monoclinic ZrO2 (P21/c), Ni on Zr's site, charge -1, spin 1/2, about C1 symmetry, nucleus: O with 1 Ni at 2.00 Å and 3 Zr at 2.18 to 2.30 Å, 2.0 Å from the atom with the most spin; r²SCAN on HSE06 geometries (remark: in a test radical the isotropic part was over 25% off the all-electron value); isotropic ¹⁷O hyperfine coupling a: -2.66 MHz; axial ¹⁷O hyperfine coupling b (A∥ = a + 2b): 4.80 MHz
wurtzite Al0.67Sc0.33N with As on 4.17% of the anion sites, stress-free, one quasi-random Al32Sc16N46As2 cell, uniform polarization reversal through the layered hexagonal structure; LDA (remark: not checked against measurements); switching barrier: 111.0 meV per formula unit; energy of the reversed state relative to the start, with the dopants left in place: 3.5 meV per formula unit; spontaneous polarization (half the charge switched along c): 110.3 μC/cm²
hafnium-doped 2H-WS2 (P63/mmc) at a doping level of 7.7×10²⁰ atoms/cm³ (4.17% W-site substitution), bulk layered crystal, periodic array of neutral dopants, at the undoped r2SCAN+rVV10 lattice, no spin-orbit coupling; r²SCAN on r²SCAN+rVV10 geometries (remark: not checked against measurements; its carriers just fill a band of the ordered array, and might be free in a random alloy); shift on doping of the lowest level into which the conduction band edge splits: -0.024 eV; spectral weight of the lowest level into which the conduction band edge splits: 22 %; shift on doping of the second-lowest level into which the conduction band edge splits: 0.033 eV; spectral weight of the second-lowest level into which the conduction band edge splits: 34 %; shift on doping of the third-lowest level into which the conduction band edge splits: 0.102 eV; spectral weight of the third-lowest level into which the conduction band edge splits: 38 %
lone Pd atom adsorbed on Cl-covered Si(100)-2×1 (two Cl per dimer, one on each Si atom); PBEsol (remark: the same calculation in r2SCAN+rVV10 missed its lab check on metal adatoms; the adatom is metastable, as it's lower once it enters or rearranges the surface); adsorption energy from the free atom (negative if bound): -3.778 eV
rock salt magnesium monoxide, Mg-site B next to O-site F, charge +1, spin 1/2, about Cs symmetry, nucleus: O with 5 Mg at 1.97 to 2.06 Å, 2.77 Å from the atom with the most spin, mean of 2 alike; HSE06; principal ¹⁷O hyperfine value (smallest in size): -36.7 MHz; principal ¹⁷O hyperfine value (middle in size): -36.8 MHz; principal ¹⁷O hyperfine value (largest in size): -51.6 MHz; core-polarization part of the isotropic ¹⁷O hyperfine coupling: 3.23 MHz
bare Pt(111), Cl atom (in AlCl2; bonded to Al, and to Pt of the surface) of the adsorbed product of the step AlCl3 → AlCl2* + Cl*, coverage 0.94 per nm²; r²SCAN on r²SCAN+rVV10 geometries (remark: the program warned about the relaxation's electronic state; the product may have lower forms); Bader charge of Cl (ground state): -0.64 e; Bader charge of Cl (with the core hole, counting its charge): -0.06 e; adsorbate's gain of Bader electrons with the core hole (which overstates the charge transfer): 0.53
(CH3)2NNH2* dissociation to CH3N(CH2)NH2* and H* on the PhEt-covered Mo(110) surface (1.7 PhEt/nm²), 1.75 nm² cell, PhEt: ethylbenzene; rev-vdW-DF2 (remark: the search may have missed a lower arrangement of the layer); C-H distance in the transition state (breaking bond): 1.41 Å; magnitude of the transition state's imaginary frequency (rigid slab): 1065 cm-1; net Bader charge on the adsorbate in the transition state: -0.33 e; zero-point correction to the forward barrier: -0.17 eV
a-InZnO (In:Zn = 5:1), O atom (bonded to 4 In at 2.18 to 2.30 Å), defect-free, quenched sample 6; r2SCAN (remark: such values missed their lab check; a learned potential made the glass); quadrupole coupling C_Q of ¹⁷O: 1.80 MHz; field-gradient asymmetry η: 0.40
reaction Ir(EtCp)(chd)* → Ir(EtCp)* + chd* on Ir(211) precovered with 5.5 H per nm², 1.82 nm² cell, chd: 1,3-cyclohexadiene; harmonic transition-state theory on r²SCAN+rVV10//rev-vdW-DF2 (remark: the same calculation in rev-vdW-DF2 missed its lab check on clean surfaces' barriers; DFT didn't follow the whole path; the saddle is mainly another motion than the bond's breaking; may be too fast, as any rise to the separated fragments isn't counted); log10 of the reaction probability per collision from the gas (300 °C, if the layer doesn't block it): 0.0
bare, unpassivated (100) TiN, C atom (bonded to 2 H, C and Ru) of intact adsorbed RuCpEt(CO)2, coverage 0.86 per nm²; RPBE ΔSCF on r²SCAN+rVV10 geometries (remark: not checked against measurements); core-level C 1s binding-energy shift (relative to C bonded to 2 H, C and Ru in gaseous RuCpEt(CO)2, after adding the adsorbate-free surface's work function): -2.22 eV
wurtzite gallium mononitride, Ga-site Fe next to the N self-interstitial, in its lowest form at each charge; HSE06 (remark: not checked against measurements); relaxation volume (charge +1, Fermi level at the valence band top): 12.1 Å³; relaxation volume (charge +1, Fermi level at the conduction band bottom): 18.2 Å³; slope of the formation energy with tensile biaxial strain in the (001) plane (charge +1, Fermi level at the valence band top): -307 meV/%; slope of the formation energy with tensile strain under uniaxial stress along [100] (charge +1, Fermi level at the valence band top, minimum over orientations): -132 meV/%; slope of the formation energy with tensile strain under uniaxial stress along [100] (charge +1, Fermi level at the valence band top, maximum over orientations): -48 meV/%
TiN(001)/a-Al2O3/TiN(001) stack with 5.2 extra O atoms per nm², Ti atom (bonded to 5 N at 1.93 to 2.14 Å; 2.3 Å from the defect's centre; 0.3 Å into the electrode from the electrode's outer plane) at an O vacancy (2.1 Å into the amorphous Al2O3 from the electrode's outer plane) in a stack; PBEsol ΔSCF on r²SCAN geometries (remark: atoms' shifts narrowly missed their lab check; one small model of the interface; the stack has a lower, rebuilt form); core-level Ti 2p binding-energy shift (relative to the same atom without the defect): -0.71 eV; initial-state part of the Ti 2p shift (relative to the same atom without the defect): -0.36 eV; final-state (screening) part of the Ti 2p shift (relative to the same atom without the defect): -0.35 eV
TaN (P-6m2), free-standing 1.3 nm thick (0001) film, 9 atomic layers, both faces Ta-terminated, with 6.7 H atoms/nm² adsorbed in an ordered layer on the top face; PBEsol on rescaled r²SCAN geometries (remark: a slightly lower magnetic state may exist); density of states at the Fermi level (per atom of the conductor): 0.222 states/(eV atom)
substitutional Pd at the Pt site 4.0 Å below the Si-terminated PtSi(011) surface, axes b < a < c; r²SCAN+rVV10 on rescaled rev-vdW-DF2 geometries (remark: the same calculation in rev-vdW-DF2 missed its lab check on pure metals); substitution energy (Pd taken from solid Pd, Pt returned to solid Pt): 0.25 eV
bare Re(0001), ordered monolayer of the amine C18H39N (R-NH2 → RNH2*, R = octadecyl), 3.81 molecules per nm², 1 per cell; optB88-vdW on rev-vdW-DF2 geometries (remark: not checked against measurements); reaction energy per molecule (from the uncoated surface and the gas, negative if favourable): -3.14 eV
cobalt disilicide (Fm-3m), Ar bound to the Co vacancy, Ar next to 8 Si; r2SCAN; vibrational energy ħω of Ar in the fixed host (lowest of three modes): 27 meV; vibrational energy ħω of Ar in the fixed host (middle of three modes): 27 meV; vibrational energy ħω of Ar in the fixed host (highest of three modes): 27 meV
cyclo[CH(SiI2)CHCHCHCH](ads) → cyclo[CH(SiI)CHCHCHCH](ads) + I(ads) over Si-terminated Mo5Si3 (110); harmonic transition-state theory on r²SCAN+rVV10//rev-vdW-DF2 (remark: the same calculation in rev-vdW-DF2 missed its lab check on barriers; only an estimate, as no saddle converged); log10 of the forward rate constant in s⁻¹ (200 °C): 10.7; log10 of the forward rate constant in s⁻¹ (300 °C): 11.0; log10 of the forward rate constant in s⁻¹ (400 °C): 11.2
free-standing (010) slab of polar orthorhombic (Pca21) Hf0.5Zr0.5O2 with 6 cation layers, polar axis c, Hf and Zr in alternate planes, 2×1 cell, bare, doped with 1 Ge for Hf per 53 Å² cell, dopants in the second cation layer; PBEsol on r²SCAN+rVV10 geometries (remark: the same calculation in r2SCAN+rVV10 missed its lab check); segregation energy from the film's middle (negative if favorable): -0.443 eV per Ge
V segregant at the Σ11 (113)[1-10] STGB in fcc Rh, one solute atom per 0.84 nm²; r2SCAN (remark: only its sign was checked against measurements); Rice-Wang change in the work of separation per solute atom (negative if embrittling) (solute at its most stable site on either fracture surface): -0.07 eV; change in the work of separation per area (solute at its most stable site on either fracture surface): -0.01 J/m²
W on Ga's site with added H near the interface of amorphous Al2O3 on β-Ga2O3(-201), 0.3 Å into the β-Ga2O3 from interface 1; r2SCAN (remark: one site in one model; the passivant doesn't stay bonded at the defect; not checked against measurements); binding energy (positive if bound) relative to interstitial H 4.3 Å into the β-Ga2O3 (Fermi level at the VBM of β-Ga2O3): -0.22 eV; binding energy (positive if bound) relative to interstitial H 4.3 Å into the β-Ga2O3 (Fermi level at mid-gap of β-Ga2O3): -0.22 eV
amorphous In-Ga-Zn oxide (In:Ga:Zn = 2:3:1), O atom (bonded to 1 In, 1 Ga and 1 Zn at 1.90 to 2.15 Å), defect-free, quenched sample 3; HSE06 on r²SCAN geometries (remark: such values missed their lab check; a learned potential made the glass); quadrupole coupling C_Q of ¹⁷O: 3.04 MHz
zircon-type hafnium(IV) silicate, Si-site B next to Hf-site La, charge -1, Cs symmetry; r2SCAN; mean distance from B to 4 O neighbours (for the defect's B): 1.473 Å; net spin moment: 1 μB
amorphous Ta3N5, one H2 molecule, at one cell's lowest site, centred 2.43 Å from the nearest atom of the undisturbed glass, closest contact H to N 2.11 Å, at rest; r²SCAN+rVV10 (remark: a learned potential made the glass; for the intact gas, which may also react with the glass); harmonic wavenumber of the guest with the glass held still (highest mode): 4100 cm-1; harmonic wavenumber of the guest with the glass held still (2nd highest mode): 730 cm-1; harmonic wavenumber of the guest with the glass held still (3rd highest mode): 600 cm-1; harmonic wavenumber of the guest with the glass held still (4th highest mode): 540 cm-1; harmonic wavenumber of the guest with the glass held still (5th highest mode): 440 cm-1; harmonic wavenumber of the guest with the glass held still (6th highest mode): 390 cm-1
Ruddlesden-Popper Sr4Ti3O10 with 2 La for Sr and 2 Na for Sr in 2 formula units, lowest arrangement found, stress-free, space group Pc, the ideal Ruddlesden-Popper cell's axes a ≤ b, single domain at 0 K and fixed strain; r²SCAN+rVV10 with PBEsol's Born charges and ε∞ (remark: this method missed its lab check; the Ruddlesden-Popper cell can't hold tilts that may lower it; the cell is polar, so this may be a frozen ferroelectric's response; its symmetry isn't settled); permittivity between fields of ±1 MV/cm (along b): 88.9; polarization induced by 1 MV/cm (along b, in the stiffer sense): 7.68 μC/cm²; energy density stored at 1 MV/cm (along b, in the stiffer sense): 3.64 J/cm³
a shorted capacitor of polar (Pca21) HfO2 (001) between W(110) electrodes, 8 cation planes thick, bcc W strained to fit the film, abrupt single-domain model, polarization counted from cubic fluorite, with 1 O added for each outermost cation at its top interface, at the top electrode; LDA on r²SCAN+rVV10 geometries (remark: the same calculation in r2SCAN+rVV10 missed its lab check; includes any change in the interface's bonding); change in the electron barrier on polarization switching (pointing away from the electrode minus toward it): 0.27 eV
α-aluminum(III) oxide (R-3c), interstitial Ni atom, charge +2, spin 1, about S6 symmetry, nucleus: O with 4 Al at 1.90 to 2.08 Å and 1 Ni at 1.97 Å, 1.97 Å from the atom with the most spin, mean of 6 alike; HSE06; principal ¹⁷O hyperfine value (smallest in size): -13.9 MHz; principal ¹⁷O hyperfine value (middle in size): -14.0 MHz; principal ¹⁷O hyperfine value (largest in size): -34.2 MHz; core-polarization part of the isotropic ¹⁷O hyperfine coupling: 4.42 MHz
the reaction ScCp2Cl* + H* → ScCp2* + HCl* on Al/Sc-terminated Al3Sc(111) precovered with 10.3 H per nm², 2.03 nm² cell; optB88-vdW//rev-vdW-DF2 (remark: the same calculation in rev-vdW-DF2 missed its lab check on clean surfaces' barriers; the saddle has no imaginary mode on a rigid slab); activation barrier from the separately adsorbed reactants: 1.81 eV
HfO2/SiO2 on Si0.75Ge0.25(001) pseudomorphically strained to Si, Si atom (bonded to 2 O at 1.62 to 1.63 Å and 2 Ge at 2.36 Å; bonded to the added O; 0.4 Å into the Si0.75Ge0.25 from the Si0.75Ge0.25/SiO2 interface at the channel's lower face) at a Si dangling bond (backed by two Ge and one O) with added OH (charge 0; 0.4 Å into the amorphous SiO2 from the Si0.75Ge0.25/SiO2 interface at the channel's lower face) in a stack; HSE06 ΔSCF (remark: atoms' shifts narrowly missed their lab check; one small model of the interface; the alloy is an ordered stand-in; the frozen core made Si's shifts 12% too large in test molecules); core-level Si 2p binding-energy shift (relative to the mean line inside the Si0.75Ge0.25 without the defect): 1.55 eV
titanium(IV) oxide (P4_2/mnm), rutile-type structure, in tension along [100], other stresses relaxed; PBEsol (remark: past the first instability in r2SCAN); true tensile stress (at 32.5% tensile strain): 32.1 GPa; true tensile stress (at 35% tensile strain): 30.9 GPa
SiO2(101) (α-cristobalite) with 4.9 F nm⁻², ligand transfer F* + Al(CH3)2(OCH3) → OCH3* + AlF(CH3)2, which hands OCH3 to a top Si atom (originally bonded to 3 O and 1 F), 1.63 nm² cell; ωB97M-V//r²SCAN+rVV10 with a CCSD(T) cluster correction (remark: not checked against measurements); adsorption energy before reaction (negative if bound): -1.22 eV; reaction energy (from the separated reactants to the separated products): -0.35 eV
reaction Mo(N(CH3)2)3(NH3)* → Mo(HN(CH3)2)(N(CH3)2)2(NH2)* on Mo/N-terminated β-Mo2N(001); r²SCAN+rVV10//rev-vdW-DF2 (remark: this method puts whole depositions too far uphill); reaction energy (each species adsorbed separately): -0.62 eV
amorphous In-Ga-Zn oxide (In:Ga:Zn = 1:1:2), O atom (bonded to 3 Zn; to 1 In and 3 Zn without the defect; 3.26 Å from the defect) at an O vacancy holding one H (charge +1; as H on metal; the missing O was bonded to 1 Ga and 3 Zn; nearest metals Zn at 1.8 Å, Zn at 1.8 Å, Zn at 2.2 Å, Ga at 2.7 Å and Zn at 3.3 Å); r2SCAN (remark: such values missed their lab check; a learned potential made the glass); quadrupole coupling C_Q of ¹⁷O: 1.68 MHz; field-gradient asymmetry η: 0.67